{"compound": "orthorhombic CuBiS", "space_group": "Pnma", "method": "r²SCAN+rVV10", "bulk modulus B0 [GPa]": 55}
{"compound": "hexagonal Ta₃Te₄(213̄0)", "space_group": "P6₃/m", "method": "r²SCAN+rVV10", "surface energy [J m⁻²]": 0.8}